V3PtN (C2/m), (100) surface, 4.4 Å film / HSE06 / calculated VBM–CBM gap 0.00 eV
orthorhombic HgSe (Cmc2$_{1}$) / vdW-DF2 / calculated VBM–CBM gap 0.00 eV; vs experiment: HgSe (F-43m): band gap 0.0 eV (zero-gap material)
B20 AlPd, (110) surface, thickness t = 13.7 Å / PBEsol / calculated VBM–CBM gap 0.00 eV
Ti3Nb (Amm2), (010) surface, 4.7 Å film / vdW-DF-cx / calculated VBM–CBM gap 0.00 eV; vs experiment: bulk Ti3Nb (phase not stated): band gap 0 eV (a metal, no gap)
Sn2MgO3 (Pmn21) / mBJ / calculated VBM–CBM gap 1.96 eV
η-UO$_{3}$, (100) surface, thickness t = 7.8 Å / HSE06 / calculated VBM–CBM gap 3.70 eV; vs experiment: bulk UO3 (phase not stated): band gap 2.3 eV
monoclinic ordered Ga$_{0.6}$Al$_{0.4}$P (C2), (100) surface, thickness t = 4.3 Å / HSE06 / calculated VBM–CBM gap 1.42 eV
monoclinic Pd$_{4}$PtTa$_{2}$ (C2/m) / SOGGA / calculated VBM–CBM gap 0.00 eV
trigonal Bi$_{2}$Y$_{3}$S (P$\bar{3}$m1), (10$\bar{1}$0) surface, thickness t = 14.6 Å / r2SCAN+SOC / calculated VBM–CBM gap 0.00 eV
LaYPt4Ni6 (Immm) / PBEsol / calculated VBM–CBM gap 0.00 eV
orthorhombic Pd$_{2}$Sc$_{2}$Ge$_{3}$ (Cmcm), (010) surface, thickness t = 8.8 Å / HSE06 / calculated VBM–CBM gap 0.00 eV
HfRhPtIn (I-4m2), (100) surface, 8.4 Å film / HSEsol+SOC / calculated VBM–CBM gap 0.00 eV
hexagonal Sn$_{3}$Ni$_{2}$ (P6$_{3}$/mmc), (0001) surface, thickness t = 12.4 Å / TASK / calculated VBM–CBM gap 0.00 eV
trigonal Ga$_{2}$ZnAu$_{2}$La (P$\bar{3}$m1) / HSE06 / calculated VBM–CBM gap 0.00 eV
cubic CoRhHfSc (F$\bar{4}$3m) / r2SCAN / calculated VBM–CBM gap 0.00 eV
orthorhombic AgLi$_{2}$AsSe$_{2}$S$_{2}$ (Fmm2) / MVS / calculated VBM–CBM gap 1.55 eV